Calculated properties

[r2SCAN] (0001)-oriented intermetallic TcRu3 surface in P-6m2, no. 187: surface formation energy = 2.62 J m⁻²
[G0W0@HSE06 with spin-orbit coupling] BaCaPb2Sn2 in R-3m, start: HSE06: energy margin of the class assignment at the G0W0 level = 0.53 eV, signed inversion gap at the G0W0 level (negative when bands are inverted) = -1.20 eV, persistent inversion energy in the single-shot GW approximation = -0.53 eV